DFT results

La2RuOsP2O2 (space group P-4m2) / r²SCAN / reflectivity at 450 nm 36 % / reflectivity at 550 nm 39 % / reflectivity at 633 nm 47 % / reflectivity at 650 nm 46 %
CaRhAuSi2 (space group No. 119) / r²SCAN / reflectivity at 450 nm 37 % / reflectivity at 550 nm 48 % / reflectivity at 633 nm 59 % / reflectivity at 650 nm 60 %
Y3Ag4Si4 (space group No. 71) / r²SCAN / reflectivity at 450 nm 48 % / reflectivity at 550 nm 47 % / reflectivity at 633 nm 48 % / reflectivity at 650 nm 49 %
Fe7Co (space group No. 47) / r²SCAN / reflectivity at 450 nm 51 % / reflectivity at 550 nm 52 % / reflectivity at 633 nm 54 % / reflectivity at 650 nm 55 %